Computed values

We ran PBEsol+SOC on the U2N2Te (101) surface in I4/mmm (3.7 Å thick) and found that its theoretical band gap is 0.0 eV.

We ran PBEsol on TiPtIn in P-62m and found that its theoretical band gap is 0.0 eV.

When the Ru3CuAl2 (10-10) surface in P-3m1 (14.5 Å thick) is calculated with PBEsol, the theoretical band gap is 0.0 eV.

When the Nb7Ir6 (10-11) surface in R-3m (4.5 Å thick) is calculated with HSE06, the theoretical band gap is 0.0 eV.